Computed values

crystal & space group & functional & average QTAIM atomic volume of Rh [Å³] & average QTAIM atomic volume of Au [Å³] & average QTAIM atomic volume of Bi [Å³] \\
\hline
Bi8Au2Rh & C2/m, No. 12 & r²SCAN+rVV10 & 19.8 & 25.5 & 30.6 \\